Calculated properties

| formula | symmetry | functional | occupation n_5p per Ba atom | occupied Ba 5p band centre relative to E$_F$ [eV] | occupation n_4s per As atom | occupied As 4s band centre relative to E$_F$ [eV] | occupation n_4p per As atom | occupied As 4p band centre relative to E$_F$ [eV] |
|---|---|---|---|---|---|---|---|---|
| Ba$_8$As$_5$Se | I$\bar{4}$ | r2SCAN+rVV10 | 6.0 | -12.95 | 1.8 | -8.68 | 4.9 | -0.69 |